RuFeRhGa (F-43m), (110) surface plane, film thickness 8.4 Å | WC | D(E) averaged from about 0.2 eV below to about 0.2 eV above EF 0.888 states/eV per atom | near-EF spin polarization 22.06 % | highest spin moment of any atom 3.078 μB
MgAg3ZnGa (P2_1/m), (001) surface plane, film thickness 8.9 Å | r²SCAN+SOC | D(E) averaged from about 0.2 eV below to about 0.2 eV above EF 0.299 states/eV per atom
Rh2Si (Pnma), (100) surface, 10.7 Å film | hybrid DFT (HSE06) | D(E) averaged from about 0.2 eV below to about 0.2 eV above EF 0.508 states/eV per atom
L21 TaCo2Al, (110) surface plane, film thickness 6.2 Å | hybrid DFT (HSE06) | D(E) averaged from about 0.2 eV below to about 0.2 eV above EF 0.313 states/eV per atom | near-EF spin polarization 52.93 % | highest spin moment of any atom 1.549 μB
Sc5PtAu4 (P4/mmm) | vdW-DF-cx | D(E) averaged from about 0.2 eV below to about 0.2 eV above EF 0.706 states/eV per atom
CaCo2Si2N (I4/mmm), (100) surface plane, film thickness 3.7 Å | r²SCAN+rVV10 | D(E) averaged from about 0.2 eV below to about 0.2 eV above EF 0.487 states/eV per atom | highest spin moment of any atom 1.244 μB
Fe2Ir (C2/m), (100) surface plane, film thickness 12.5 Å | DFT-PBEsol | D(E) averaged from about 0.2 eV below to about 0.2 eV above EF 1.176 states/eV per atom | near-EF spin polarization 1.75 % | highest spin moment of any atom 2.833 μB
Hf3MoRu2 (P4/mmm) | hybrid DFT (HSE06) | D(E) averaged from about 0.2 eV below to about 0.2 eV above EF 0.537 states/eV per atom
Au5Ag6Cu (Immm), (001) surface plane, film thickness 18.1 Å | DFT (r2SCAN) | D(E) averaged from about 0.2 eV below to about 0.2 eV above EF 0.267 states/eV per atom
LaNi2Al5 (Immm), (010) surface, 7.0 Å film | hybrid DFT (HSE06) | D(E) averaged from about 0.2 eV below to about 0.2 eV above EF 0.418 states/eV per atom
Ni2Cu (I4_1/amd), (001) surface plane, film thickness 10.5 Å | vdW-DF2 | D(E) averaged from about 0.2 eV below to about 0.2 eV above EF 1.181 states/eV per atom | highest spin moment of any atom 0.569 μB
VTe2 (R3m), freestanding sheet, thickness of 2 layers | vdW-DF2 | D(E) averaged from about 0.2 eV below to about 0.2 eV above EF 0.282 states/eV per atom | near-EF spin polarization -58.40 % | highest spin moment of any atom 0.963 μB
Li4IrO5 (I4/m) | r²SCAN-L | D(E) averaged from about 0.2 eV below to about 0.2 eV above EF 0.529 states/eV per atom
YbAgBi (P6_3mc), (10-10) surface plane, film thickness 8.3 Å | DFT-PBEsol (remark: doubtful: the average over energy may be far from the value at the Fermi level itself, and can even change the other way) | D(E) averaged from about 0.2 eV below to about 0.2 eV above EF 3.997 states/eV per atom
BaCu2In (P6_3/mmc), (10-10) surface plane, film thickness 7.8 Å | DFT (LDA) (remark: doubtful) | D(E) averaged from about 0.2 eV below to about 0.2 eV above EF 0.511 states/eV per atom
NiCu5 (P-3m1), (11-20) surface plane, film thickness 5.0 Å | DFT-PBEsol | D(E) averaged from about 0.2 eV below to about 0.2 eV above EF 0.618 states/eV per atom | near-EF spin polarization -31.53 % | highest spin moment of any atom 0.412 μB
HfZrBiSb, (11-20) film, about 10 Å thick, with Pb for the outermost Bi | optB88-vdW | D(E) averaged from about 0.2 eV below to about 0.2 eV above EF 0.709 states/eV per atom
MgSc5Ni4 (P4/mmm), (110) surface plane, film thickness 8.9 Å | DFT (LDA) | D(E) averaged from about 0.2 eV below to about 0.2 eV above EF 0.784 states/eV per atom
Sr2PdAg (P2_1/m), (010) surface plane, film thickness 6.9 Å | DFT-PBEsol | D(E) averaged from about 0.2 eV below to about 0.2 eV above EF 0.654 states/eV per atom
SrPd2ZnAl (I-4m2), (100) surface, 4.2 Å film | DFT (r2SCAN) | D(E) averaged from about 0.2 eV below to about 0.2 eV above EF 0.320 states/eV per atom
Ta2WAl (P4/mmm) | hybrid DFT (HSE06) | D(E) averaged from about 0.2 eV below to about 0.2 eV above EF 0.399 states/eV per atom | average band velocity magnitude at EF 4.196 10⁵ m/s
AgMnSe2 (P-3m1) | DFT-PBEsol | D(E) averaged from about 0.2 eV below to about 0.2 eV above EF 0.431 states/eV per atom | average band velocity magnitude at EF 3.680 10⁵ m/s | near-EF spin polarization 58.83 % | G_VRH 13.44 GPa | isotropic Young's modulus in the Voigt–Reuss–Hill (VRH) scheme 38.05 GPa | C11 92.45 GPa
Ti4AlGeN2 (P-6m2), (11-20) surface plane, film thickness 4.5 Å | DFT-PBEsol | D(E) averaged from about 0.2 eV below to about 0.2 eV above EF 0.720 states/eV per atom
WMoGe4, film, in (110) orientation,, t ≈ 9 Å, outermost Mo atoms replaced with Ta | DFT-PBEsol | D(E) averaged from about 0.2 eV below to about 0.2 eV above EF 0.680 states/eV per atom